monoclinic HfO2 in P21/c, Au on Hf's site, charge -2, spin 1/2, about C1 symmetry, nucleus: Hf with 7 O at 2.05 to 2.29 Å, 3.04 Å from the atom with the most spin by HSE06 (remark: hardly checked against measurements for such a metal; the isotropic part lacks core polarization) => isotropic hyperfine coupling constant of ¹⁷⁷Hf -5.31 MHz, ¹⁷⁷Hf dipolar HFC A_dip (A∥ = A_iso + 2A_dip) -0.24 MHz